hexagonal AlN(11-20)/HfO2(010) (Pbca) heterostructure / r2SCAN+rVV10 with HSE06 band edges / band offset VBM(film) − VBM(substrate): 0.943 eV / band offset CBM(film) − CBM(substrate): 0.578 eV
Fm-3m SrF2(110) on I-42d CuBSe2(101) / r2SCAN+rVV10 with HSE06 band edges / band offset VBM(film) − VBM(substrate): -4.61 eV / band offset CBM(film) − CBM(substrate): 2.12 eV
trigonal Li2ZrF6(10-10)/rhombohedral Al2O3(01-12) heterostructure / r2SCAN+rVV10 with HSE06 band edges / band offset VBM(film) − VBM(substrate): -3.70 eV / band offset CBM(film) − CBM(substrate): -2.92 eV
Fm-3m LiI(110) on I41/amd TiO2(101) / r2SCAN+rVV10 with HSE06 band edges / band offset VBM(film) − VBM(substrate): 2.44 eV / band offset CBM(film) − CBM(substrate): 3.81 eV